We ran PET-OMat-S (machine-learned potential) on WAlO$_{4}$ (space group Cmmm) (-3% [001] uniaxial strain) (remark: doubtful: it relaxed to a cell whose proportions differ from the given one's by over 8%) and found that its lowest optical-branch frequency at the BZ center (negative for an imaginary mode) is 155.5 cm-1.
We ran MACE-MPA-0 (machine-learned potential) on AgHg$_{2}$GaTe$_{4}$ (space group I$\bar{4}$2m) and found that its lowest optical-branch frequency at the BZ center (negative for an imaginary mode) is 27.47 cm-1.
When TiSn$_{2}$Se$_{6}$ (space group C2/m) is calculated with DFT-LDA (remark: doubtful: it includes the strain energy of another functional's geometry), the enthalpy of formation is -0.53 eV/atom.
We ran BLYP on Rb$_{2}$LaBiTe$_{2}$S$_{2}$ (space group P2/m) and found that its atomic volume is 38.4 Å³/atom.
We ran BLYP on MnNi$_{2}$ (space group C2/m) (remark: not the ground state) and found that its mean density of states in a window of roughly ±0.2 eV centred on E$_{F}$ is 1.047 states/eV per atom, its spin polarisation in the vicinity of the Fermi level is 5.88 % and its max. atomic spin moment m$_{s}$ is 3.261 Bohr magnetons.
When Cr$_{2}$Mn (space group Cmcm) (biaxially strained by +0.8% in the (010) plane) is calculated with PBEsol+DMFT, the maximum PM-phase persistent d-shell moment is 0.478 Bohr magnetons, the highest instantaneous on-site magnetic moment of the d electrons is 2.030 Bohr magnetons and the effective mass enhancement is 1.409.
When TiGeO4 (space group I-4m2) (1 + 1 superlattice) is calculated with HSE06 hybrid DFT, the calculated E$_{gap}$ is 4.03 eV.
When Mg2Ru2P (space group P4/mbm) is calculated with HSE06 hybrid DFT, the mean density of states in a window of roughly ±0.2 eV centred on E$_{F}$ is 0.227 states/eV per atom.